DFT results

| compound | space group | system | method | remark | highest zone-center phonon [cm⁻¹] |
|---|---|---|---|---|---|
| Ru7Co | Fm-3m, cubic | - | SevenNet-l3i5 (machine-learned potential) | without LO-TO splitting | 241 |
| CaPr2Sc2O7 | I4/mmm, tetragonal | - | MACE-MPA-0 (machine-learned potential) | without LO-TO splitting | 713 |
| CaPt2AlGa | P4/nmm | - | DFT-r2SCAN | without LO-TO splitting | 331 |
| LaAu2Si2 | P4/nmm | - | DFT-PBEsol | without LO-TO splitting | 347 |
| Hf2Cu2GaSiAs2 | P-4m2, tetragonal | - | PET-OMat-S (machine-learned potential) | without LO-TO splitting | 257 |
| ScRuIn5 | P4/mmm | - | DFT-PBEsol | without LO-TO splitting | 217 |
| Ru2AgNiAl4 | P4mm, tetragonal | - | PET-OMat-S (machine-learned potential) | without LO-TO splitting | 361 |
| Ru3Al5 | C2/m, monoclinic | - | PET-OMat-S (machine-learned potential) | without LO-TO splitting | 418 |
| Cd2Hg2SSe3 | R3m | - | Stillinger-Weber (force field) | without LO-TO splitting | 358 |
| VSb3N5 | Cm, monoclinic | - | MACE-MPA-0 (machine-learned potential) | without LO-TO splitting | 889 |
| Hf2In2C | R-3m, rhombohedral | - | DFT-PBEsol | without LO-TO splitting | 616 |
| SnSSe | P6_3mc, hexagonal | +3% biaxial strain in the (0001) plane, other dimensions held | r²SCAN+D3(BJ) | without LO-TO splitting | 310 |
| Y2Mn3NiSi4 | P-4m2 | - | PET-OMat-S (machine-learned potential) | without LO-TO splitting | 410 |
| Zr3NbC2N2 | R-3m, rhombohedral | - | PET-MAD-S 1.6 (machine-learned potential) | without LO-TO splitting | 602 |
| Mn6NiAs2 | P-62m, hexagonal | - | SevenNet-l3i5 (machine-learned potential) | without LO-TO splitting | 356 |
| BaSrPbRuO6 | F-43m | - | MACE-MPA-0 (machine-learned potential) | not the ground state; without LO-TO splitting | 486 |